Simulation summary

According to r²SCAN, a neutral Si vacancy (next to 2 Si and 2 Sn) in SnSi3 (space group P-4m2) (32-atom cell, Si-rich) (remark: doubtful: it includes the strain energy of another functional's geometry) has an E_f of 2.51 eV.
At the PBE+D3(BJ) level, a neutral Se vacancy (next to 3 Ti) in TiMoSe4 (space group P-6m2) (24-atom cell, from the pure elements) shows an E_f of 1.76 eV.
At the PBE level, neutral interstitial Li (Li_i) in LiAuS (space group Fddd) (pure-element reservoirs, 24-atom supercell) shows an E_f of 0.22 eV.
At the PET-OMat-S (machine-learned potential) level, a neutral Ge-on-Zn antisite defect (Ge_Zn) (site 2 of 2) in Zn2GeSiN4 (space group Pc) (pure-element reservoirs, 32-atom supercell) shows an E_f of 2.65 eV.
According to MACE-MPA-0 (machine-learned potential), a neutral In vacancy in ScInN2 (space group R-3m) (under +2% of biaxial strain in the (0001) plane ({111} on the underlying cubic axes), 28-atom cell, from the pure elements) has an E_f of 0.96 eV.
At the PET-OMat-S+D3(BJ) (machine-learned potential) level, a neutral vacancy on the B sublattice (V_B) in RbBe2BO3F2 (space group R32) (pure-element reservoirs, 36-atom supercell) shows an E_f of 11.31 eV.
According to rev-vdW-DF2, neutral interstitial C (C_i) in ω-Zr (space group P6/mmm) (pure-element reservoirs, 36-atom supercell) (remark: doubtful: it includes the strain energy of another functional's geometry) has an E_f of -1.69 eV.
At the revPBE level, a neutral Cr vacancy in CrTiS4 (space group Cmmm) (24-atom cell, from the pure elements) (remark: doubtful: it includes the strain energy of another functional's geometry) shows an E_f of 4.01 eV.
According to PET-OMAD-S (machine-learned potential), a neutral vacancy on the Nb sublattice (V_Nb) in TaNbCN (space group P6_3mc) (referenced to the elemental phases, 32 atoms per supercell, biaxial ε_∥ = -0.8% in (0001)) has an E_f of 2.69 eV.
At the PBE level, a neutral Si-on-Ge antisite defect (Si_Ge) (site 1 of 5) in ordered Si0.5Ge2.5N4 (space group Pm) (pure-element reservoirs, 28-atom supercell) (remark: doubtful: it includes the strain energy of another functional's geometry) shows an E_f of -2.90 eV.
At the LDA level, a neutral vacancy on the Ni sublattice (V_Ni) in NiBrI (space group R3m) (pure-element reservoirs, 24-atom supercell) (remark: doubtful: it includes the strain energy of another functional's geometry) shows an E_f of 0.28 eV.
According to r²SCAN, a neutral Mg-on-Al antisite in MgCdAl4O8 (space group F-43m) (28-atom cell, from the pure elements) has an E_f of 3.37 eV.
According to BLYP, a neutral vacancy on the Si sublattice (V_Si) (site 2 of 2) in NbSi2C3 (space group P3m1) (pure-element reservoirs, 24-atom supercell) has an E_f of 3.96 eV.
At the r²SCAN level, a neutral vacancy on the Te sublattice (V_Te) (next to 1 Cd and 3 Zn) in ordered Cd0.5Zn0.5Te (space group P3m1) (pure-element reservoirs, 36-atom supercell) shows an E_f of 3.21 eV.
At the PBE+D3(BJ) level, neutral interstitial H (H_i) in trigonal Se (pure-element reservoirs, 27-atom supercell) shows an E_f of 1.02 eV.
At the PBE level, a neutral N interstitial in Ga5AlN4P2 (space group P3m1) (36-atom cell, from the pure elements) shows an E_f of 1.78 eV.